Computed values

HSE06 run on zinc-blende SiGe (F-43m), C on Si's site next to a vacancy of Si, an ordered alloy, charge +1, spin 1/2, about Cs symmetry, nucleus: Si with 4 Ge at 2.40 to 2.42 Å, 6.33 Å from the atom with the most spin (remark: sensitive to the k-mesh; the isotropic part lacks core polarization) finished: smallest-magnitude principal value of the ²⁹Si hyperfine tensor = -0.34 MHz, ²⁹Si hyperfine parameter A2 (principal values ordered by magnitude) = -1.75 MHz, largest-magnitude principal component of A(²⁹Si) = -13.3 MHz